{"compound": "clean Si(001)-2×1", "system": "band of the antisymmetric N-H stretch of NH2 bonded to Si (one mode per cell) at the reacting site after the step NH3(g) → NH2* + H* (at the two atoms of one dimer (bare Si and bare Si)), 2.4 nm² cell", "method": "r²SCAN+rVV10", "remark": "the product may have lower forms", "average interatomic distance in the bonds that stretch [Å]": 1.010, "k_∥ (Cartesian, interatomic, along the bond) [eV/Å²]": 42.5}
{"compound": "α-cristobalite SiO2(101) surface with 4.9 single silanol groups per nm²", "system": "band of the Si-O stretch of O bonded to Hf and Si (mixed with the Hf-O stretch of O bonded to Hf and Si; one mode per cell) at the reacting site before the step Hf-O-H* + HfCl4 → Hf-O-HfCl3* + HCl (earlier: HfCl4 binds at O-H and loses Cl as HCl, then H2O replaces the grafted group's Cl with OH, releasing HCl (three times)), cell area 1.6 nm²", "method": "r²SCAN+rVV10", "average interatomic distance in the bonds that stretch [Å]": 1.608, "k_∥ (Cartesian, interatomic, along the bond) [eV/Å²]": 26.6, "band composition (share of the assigned motion) [%]": 49}